Computed values

Formula & System & Theory & Remark & Largest interstitial hole radius at 21% strain, measured to the nearest atom centre [Å] & Largest lateral slip between neighbouring atoms (at 21% strain) [Å] \\
\hline
interstitial B at the Σ9 (114)[1-10] symmetric tilt grain boundary in bcc W & one B atom per 0.21 nm² of boundary, pulled along its normal at 0 K with the lateral lattice held, 34-site bicrystal 4.5 Å across at its narrowest with boundaries 13 Å apart, strain counted from the clean bicrystal's length & r2SCAN & not fully relaxed & 3.3 & 0.6 \\